Calculated properties

gas-phase ion-pair formation e⁻ + GeHMeCl → GeMeCl⁺ + H⁻ + e⁻; B2GP-PLYP-D3(BJ)//ωB97X-D3(BJ) (remark: not checked against measurements); thermochemical threshold E_th(0 K) 10.02 eV
Al (Fm-3m), randomly placed interstitial H atoms, 12.0 per 100 lattice sites; LDA on PBEsol geometries; N(E_F) 0.38 states/(eV atom)
homogeneous gas reaction SiH₄ + Br → SiH₃ + HBr (abstraction by Br); PBE0-D3(BJ)//ωB97X-D3(BJ); enthalpy of reaction at 298 K 8.6 kJ/mol
rutile TiO₂ with 1 Er_Ti and 1 H_i per 8-f.u. cell, lowest arrangement found, stress-free, space group P1, the ideal rutile cell's axes a ≤ b; PBEsol (remark: not checked against measurements; the cell is polar, so this may be a frozen ferroelectric's response; undoped rutile TiO2 comes out much too soft; includes local shifts around the defects); ionic polarisation (point-charge model, formal valences) 16.5 μC cm⁻²
the aqueous equilibrium [Sn(H2O)5]²⁺ + C2O4²⁻ ⇌ [Sn(C2O4)(H2O)2] + 3 H2O, ligand, in any protonation state: oxalate; r²SCAN-D4/SMD//B3LYP-D4 with no outer waters (remark: the same calculation in ωB97M-V/SMD missed its lab check; the method's mean absolute error on like measurements is 8.8 log units); log₁₀ K_bind (25 °C) 20.8
Si, substitutional rhenium atom, charge 0, spin 1/2, about D2d symmetry, nucleus: Si with 3 Si at 2.36 to 2.37 Å and 1 Re at 2.37 Å, 2.37 Å from the atom with the most spin, mean of 4 alike; r²SCAN on HSE06 geometries (remark: a mean over unlike nuclei or directions); net unpaired spin inside the atomic Voronoi polyhedron 0.002 electrons
reaction Ni(acac)* + H* → Ni* + Hacac* on Ni(111), Hacac: acetylacetone (enol), acac: acetylacetonate; RPBE//rev-vdW-DF2 (remark: this method puts whole depositions too far uphill); reaction energy at infinite separation of the adsorbed species 1.63 eV
bare Cu(111), reaction RuO4 → RuO4* (between the inhibitors) at a full inhibitor layer of butylphosphonic acid (bound by BuPO3H2 → PC4H10O3* + ½ H2; 5.4 per nm²), less one molecule per cell,, 1.48 nm² cell, gas at 10 Pa; transition-state theory on optB88-vdW//r²SCAN+rVV10 (remark: not checked against measurements; from a constrained structure, not a true saddle; the adsorbed precursor is ionized, so this holds only at about one per cell; the inhibitors move aside, over an unknown barrier; the reference layer relaxed to a lower form; the top may be a constrained point on the way into the layer; with estimated vibrations); log10 of the rate constant from the adsorbed state in s⁻¹ at 250 °C 4.3
PtSi(011) surface step from SiH₄* + F* to SiH₃* + HF* (terminating layer Si, crystal axes b < a < c); rev-vdW-DF2 (remark: not checked against measurements); reaction energy at infinite separation of the adsorbed species 0.89 eV
transition state of the gas-phase abstraction CuCl + CH3 → Cu + CH3Cl, doublet path; ωB97X-D3(BJ); unsigned imaginary frequency ν_i 569 cm^-1; copper–carbon interatomic distance for the additional bond joining the reactants 4.40 angstrom; Mayer bond order of the additional Cu–C bond between the two reactants 0.20; net charge of the first reactant fragment from Hirshfeld population analysis -0.05 e; spin density summed over the first reactant's atoms 0.46
monoclinic Ga₂O₃, carbon at the oxygen position neighboring carbon at the oxygen position, charge -1, spin 1/2, on the O site with 3 Ga at a mean 1.87 Å and the O site with 3 Ga at a mean 1.87 Å, about C2h symmetry, nucleus: Ga with 3 O at 1.85 to 1.87 Å and 1 C at 1.99 Å, 1.99 Å from the atom with the most spin, mean of 4 alike; r²SCAN on HSE06 geometries (remark: the isotropic part lacks core polarization; in a test radical the isotropic part was over 25% off the all-electron value); isotropic hf interaction constant a of ⁶⁹Ga 533 MHz; dipolar hyperfine coupling T(⁶⁹Ga) (A∥ = A_iso + 2T) 28.6 MHz
the reaction Co(cyclo[CCHCHCHCH])(Cp)* → Co(Cp)* + cyclo[CCHCHCHCH]* on Al/Co-terminated CoAl(110); r²SCAN+rVV10//rev-vdW-DF2 (remark: this method puts whole depositions too far uphill; the energy of spin polarization is rev-vdW-DF2's; the slab's lower magnetic state isn't used); reaction energy at infinite separation of the adsorbed species 0.59 eV
untwisted double-layer WS₂ with staggered AbA BcB stacking order, under a vertical pressure of 8 GPa, sites lettered from the bottom, anions in capitals; optB86b-vdW (remark: not checked against measurements); theoretical bandgap energy 0.93 eV
zinc-blende BAs, aluminum at the boron position, neutral, 1e20 defects/cm³; HSE06 (partly with r²SCAN force constants) + T-matrix and Boltzmann transport (remark: the same calculation in r2SCAN missed its lab check); ⟨τ_ph-def⁻¹⟩ at 1.5 THz (mass difference only) 0.010 ns⁻¹; ⟨τ_ph-def⁻¹⟩ at 2 THz (mass difference only) 0.034 ns⁻¹; ⟨τ_ph-def⁻¹⟩ at 3 THz (mass difference only) 0.21 ns⁻¹; ⟨τ_ph-def⁻¹⟩ at 4 THz (mass difference only) 1.1 ns⁻¹; ⟨τ_ph-def⁻¹⟩ at 6 THz (mass difference only) 2.9 ns⁻¹; ⟨τ_ph-def⁻¹⟩ at 8 THz (mass difference only) 0.76 ns⁻¹
anatase polymorph of TiO₂ with substitution of 1 Ti by Be and 2 O by F in every 8 formula units, lowest arrangement found, stress-free, space group P1, the ideal anatase cell's axes a ≤ b; LDA (remark: the same calculation in r2SCAN+rVV10 missed its lab check; the cell is polar, so this may be a frozen ferroelectric's response); soft-mode frequency ω_s in the a direction 223 cm^-1; soft-mode frequency ω_s in the b direction 263 cm^-1; soft TO mode frequency for E ∥ c 369 cm^-1; a-axis soft-mode contribution normalized to the a-axis ionic dielectric constant 0.13; relative contribution of the soft mode to the lattice dielectric constant along b 0.25; fractional soft-mode contribution to ε_ion along c 0.22
gas-phase reaction Al(CH3CH(CH3)O)(CH3)2 + Si(NH2)(OSiH3)3 → Al(NHSi(OSiH3)3)(CH3)2 + CH3CH(CH3)OH, second reactant: a molecular model of an amino group on oxide; surface modeled: silicon oxynitride; r²SCAN-D4//ωB97X-D3(BJ) (remark: not checked against measurements; the pair has a much lower bound form, so the molecule may stay on the site instead; the new group bends back onto the metal, which a surface may not allow); enthalpy of reaction at 298 K 26.5 kJ/mol